Calculated properties

Formula; System; Functional; Remark; Result
a free-standing (101) film of 4 cation layers cut from anatase (I41/amd) TiO2; 2×1 cell, with 2 HF taken up on each face per 39 Å² cell; r²SCAN+rVV10; "not checked against measurements; sensitive to the arrangement of H"; "magnitude of the vacuum potential step across the slab 0.00 eV; ionisation potential shift relative to the clean slab (measured from the bulk valence band maximum, averaged over the two faces) 0.11 eV"
m-HfO2 (010) slab in vacuum (P21/c, 6 cation layers); with 2 HF taken up on each face per 26 Å² cell; r²SCAN on r²SCAN+rVV10 geometries; "not checked against measurements; sensitive to the arrangement of H"; magnitude of the vacuum potential step across the slab 0.00 eV
antipolar Pbca ZrO2 (201) slab in vacuum (8 cation layers); indexed on a 10.1 × 5.3 × 5.1 Å cell, with 3 H2O taken up on each face per 75 Å² cell; r²SCAN on r²SCAN+rVV10 geometries; "not checked against measurements; sensitive to the arrangement of H"; magnitude of the vacuum potential step across the slab 0.00 eV
free-standing (101) slab of tetragonal (P42/nmc) Hf0.5Zr0.5O2 with 2 cation layers; indexed on a 3.6 × 3.6 × 5.2 Å cell, Hf and Zr in alternate planes, with 4 H2O taken up on each face per 45 Å² cell; PBEsol on r²SCAN+rVV10 geometries; "not checked against measurements; sensitive to the arrangement of H"; magnitude of the vacuum potential step across the slab 0.02 eV